DFT results

Task: estimate the r²SCAN+D3(BJ) result for bismuth incorporated on the tellurium sublattice in Pt$_{3}$S$_{4}$Te$_{2}$ (space group C2/m, no. 12) (substitution level 1/6).
Answer: lattice constant a 6.437 Å, lattice constant b 11.15 Å, lattice constant c 5.309 Å, mean distance from the doped site to its 3 nearest neighbours 2.746 Å and change in volume per atom -4.335 %

Task: estimate the PET-OMAD-S (machine-learned potential) result for a (100)-oriented MgYAl$_{4}$ surface (space group Immm, no. 71) (6.7-Å-thick slab).
Answer: surface energy 1.1 J/m²

Task: estimate the r²SCAN result for neutral antisite yttrium on the gallium sublattice in MgY$_{2}$Ga$_{2}$ (space group P4/mbm, no. 127) (calculated in a cell of 30 atoms).
Answer: mean outward shift of the defect site's first shell of neighbours 0.156 Å and largest shift of a host atom 0.275 Å

Q: What does GGA-PBEsol give for Au$_{3}$Ge (space group P6$_{3}$/mmc, no. 194)?
A: The volume is 17 Å³ per atom.

Task: estimate the r²SCAN result for phosphorus incorporated on the nitrogen sublattice (next to 3 Nb and 3 Ti) in ZrTiNb$_{2}$N$_{4}$ (space group P3m1, no. 156) (substitution level 1/16).
Answer: density of states within about 0.4 eV of the Fermi level 0.322 states/eV per atom

Task: estimate the r²SCAN result for a (111)-oriented A15 Cr surface (4.2-Å-thick slab) (remark: doubtful).
Answer: mean distance to the nearest neighbour 2.490 Å, distance between the film's outermost nuclei 3.992 Å and shortest distance between two atoms 2.487 Å

Q: What does Stillinger-Weber (force field) give for Cd$_{4}$Zn$_{3}$HgSe$_{4}$Te$_{4}$ (space group Cm, no. 8)?
A: The shear modulus (Hill average) is 20.61 GPa, the Young's modulus (Hill average) is 54.45 GPa, the highest zone-centre vibration of the computed cell is 301.1 cm⁻¹, the energy of mixing from CdZnSeTe and CdHgSeTe in the R3m structure is -0.696 meV/atom, the Poisson's ratio (Hill average) is 0.321 and the longitudinal speed of sound in a polycrystal is 3.581 km/s.

Task: estimate the HSE result for arsenic incorporated on the tellurium sublattice in Ga$_{2}$Se$_{2}$Te (space group I4$_{1}$md, no. 109) (substitution level 1/6).
Answer: lattice constant a 7.327 Å, lattice constant c 10.94 Å, mean distance from the doped site to its 2 nearest neighbours 2.453 Å and change in volume per atom -0.567 %

Q: What does HSE give for ScZrSi (space group P4/nmm)?
A: The density of states within about 0.4 eV of the Fermi level is 0.505 states/eV per atom.

Task: estimate the GGA-PBEsol result for a (010)-oriented In$_{3}$Ga$_{2}$P$_{4}$Sb surface (space group Cm, no. 8) (6.2-Å-thick slab).
Answer: electron affinity 4.7 eV

Q: What does SevenNet-0 (machine-learned potential) give for a (110)-oriented Ni$_{2}$AgCu$_{5}$ surface (space group Pmm2, no. 25) (4.2-Å-thick slab)?
A: The surface energy is 1.3 J/m².

Q: What does r²SCAN+rVV10 give for a (110)-oriented Ti$_{2}$RuNiSb$_{2}$ surface (space group I$\bar{4}$2d, no. 122) (6.3-Å-thick slab) (remark: doubtful: the gap is so narrow that the bands may be crossed or inverted)?
A: The theoretical smallest direct gap is 0.081 eV.

Task: estimate the r²SCAN result for the (11-20) surface of SrAu2Ga2Sn (space group P-3m1) (9.0 Å film).
Answer: theoretical band gap 0.0 eV

Task: estimate the optB88-vdW result for Ti$_{5}$V$_{3}$C$_{2}$N$_{2}$ (space group Cm, no. 8).
Answer: density of states within about 0.4 eV of the Fermi level 0.604 states/eV per atom

Q: What does r²SCAN give for a neutral vacant lanthanum site (14-fold site) in La$_{5}$Ag$_{2}$Sn (space group I4/mcm, no. 140) (calculated in a cell of 32 atoms)?
A: The density of states within about 0.4 eV of the Fermi level is 1.204 states/eV per atom.

Task: estimate the r²SCAN result for InGa$_{2}$AlPN$_{3}$ (space group Cm, no. 8).
Answer: volume 14 Å³ per atom

Task: estimate the GGA-PBEsol result for CaIn2Ir4Sn4 (space group I-42m).
Answer: formation energy -0.4 eV per atom

Q: What does HSE give for Ba$_{2}$SH$_{2}$ (space group P$\bar{3}$m1, no. 164)?
A: The formation energy is -1.3 eV per atom.

Q: What does HSE give for Sc$_{3}$IrO (space group Cmcm, no. 63)?
A: The density of states within about 0.4 eV of the Fermi level is 0.518 states/eV per atom.

Task: estimate the MACE-MPA-0 (machine-learned potential) result for Si2S3O (space group C2).
Answer: shear modulus (Hill average) 21.87 GPa, Young's modulus (Hill average) 53.47 GPa, energy of mixing from SiS2 and SiO2 in the I-42d structure 96.03 meV/atom, Poisson's ratio (Hill average) 0.223, longitudinal speed of sound in a polycrystal 5.325 km/s and transverse speed of sound in a polycrystal 3.181 km/s

Q: What does LDA give for tantalum incorporated on the tungsten sublattice in WZn$_{6}$ (space group Fm$\bar{3}$m, no. 225) (substitution level 1/4)?
A: The density of states within about 0.4 eV of the Fermi level is 0.595 states/eV per atom.

Q: What does MS0 give for Ni$_{10}$Sn$_{3}$ (space group P6$_{3}$/m, no. 176) (remark: doubtful: it includes the strain energy of another functional's geometry)?
A: The formation energy is -0.1 eV per atom.

Task: estimate the GGA-PBEsol result for Ca2YAg (space group P4mm).
Answer: volume 31 Å³ per atom

Q: What does r²SCAN+rVV10 give for Hf$_{2}$Zr$_{3}$S$_{7}$Se$_{3}$ (space group Cm, no. 8)?
A: The theoretical band gap is 1.0 eV.